Formula; Symmetry; System; Theory; Calculated bandgap [eV]; measured
LuNbO8Zr2; I-4, #82; -; r2SCANh; 4.7; -
Ag2InSb2Sn; Cm, #8; -; hybrid DFT (HSE06); 0.0; -
ZrOTe; P4/nmm; -; hybrid DFT (HSE06); 1.4; -
Ag2HgCl2Br2; C2; -; hybrid DFT (HSE06); 2.7; -
Ag2MgSnTe4; I-4, #82; +2.4% uniaxial strain along [100]; hybrid DFT (HSE06); 1.1; -
CsTlIn2I4; P2/m; +1% uniaxial strain along [010]; SCAN0; 3.4; -
BaCaC4N4S4; C2; -; hybrid DFT (HSE06); 4.7; -
YAlN2; P3m1; -; HSE06@PBE; 2.8; -
KLi2Sb; R3m, #160; -; B3LYP; 1.4; -
AsGa3NP; Imm2, #44; -; r2SCANh; 0.7; -
silver aluminium sulfide (AgAlS2); Pna21, #33; at 6 GPa; DFT (LDA); 2.2; AgAlS2 (chalcopyrite, I-42d) at ambient pressure: band gap = 3.13 eV
Al5AsN2P2; R3m, #160; -1% uniaxial strain along [1-100]; DFT (PBEsol); 0.0; -
Cu2Ga3; P-3m1, #164; +0.75% uniaxial strain along [0001]; MGGAC; 0.0; -
Sc3CoNi2; P4/mmm; -; hybrid DFT (HSE06); 0.0; -
AlCsH2; Cmcm, #63; -; RS-DDH; 1.7; -
KTlO2; R-3m; -; B3LYP; 2.3; -